Simulation summary

compound, symmetry, case, functional, remark, result, measured
GaBN2, "P-6m2, hexagonal", at 4 GPa, GW (G0W0@r²SCAN), -, calculated minimum direct energy gap 3.038 eV, -
WMo3O12, "Cm, monoclinic", -, r²SCAN+rVV10, -, lattice parameter a 7.732 Å; lattice parameter b 7.406 Å; unit cell dimension c 7.203 Å; theoretical density 5.612 g/cm^3; mean nearest-neighbour distance 1.767 Å; angle between the a and c axes of the conventional cell 107.8 °, -
Co3MoSi5, "I-4m2, tetragonal", -, AM05, -, cell volume per atom 13 Å3/atom, -
zinc-blende cadmium monosulfide, "F-43m, cubic", -, r²SCAN+D4, -, hole conductivity effective mass (directional harmonic mean) 0.352 m_0, "CdS (wurtzite, P63mc): hole mass 0.8 m_e"
PtSeO4, "Cmcm, orthorhombic", -, GW (G0W0@r²SCAN), -, calculated band-gap energy 1.3 eV, -
ScB3N4, "Amm2, orthorhombic", Imm2 order, SCAN, doubtful: a label or description may not fit the structure that was computed, optical extinction coefficient at a wavelength of 193 nm 1.008, -
GaInHf6N, "F-43m, cubic", -, MVS, -, N(E) within ~0.2 eV of E_F 0.800 states/eV per atom, -
AsOFCl2, "P2_1/c, monoclinic", at 1 GPa, HSE06+D3, -, calculated band-gap energy 4.9 eV, -
SnAlV6, "P3, trigonal", -, HSE, doubtful: it includes the strain energy of another functional's geometry, energy difference ΔE with respect to the Pm-3 ordered configuration -42.03 meV atom⁻¹, -
PdCo2SiO4, "Fmm2, orthorhombic", "+3% biaxial strain in the (001) plane, other dimensions held", LDA+U, -, net magnetic moment μ 0.8 μ_B/atom, -
C8H18N2Te4, "C2/m, monoclinic", at 1 GPa, TASK, -, hole conductivity effective mass (directional harmonic mean) 2.831 m_0, -
OsMnBaO6, "P-31c, trigonal", -, r²SCAN, -, net magnetic moment μ 0.4 μ_B/atom, -